DFT results

According to r²SCAN molecular dynamics, the recoil ejection of CuO from the surface of (111)-oriented copper with 9.1 × 10¹⁴ oxygen atoms/cm² added to its bare surface (collective kick of the CuO unit (shared ligands in) along the surface normal, outward, 6 Cu–Cu, 1 Cu–O and 2 O–Cu bonds to the surface, Cu at −0.75 Å relative to the highest atom, 0.66 nm² cell, 0 K, one 11.09 eV trajectory) (remark: may be off, as the trajectory didn't conserve energy well) has a greatest force pulling the CuO back of 3.83 eV/Å, a rise of the CuO at the greatest force of 0.770 Å, an angle of its flight from the normal (as the CuO comes clear) of 19 degrees, a kinetic energy of its lateral motion (as the CuO comes clear) of 0.19 eV, a kinetic energy of its rotation and vibration (as the CuO comes clear) of 0.29 eV and a kinetic energy of the slab (as the CuO comes clear) of 1.20 eV.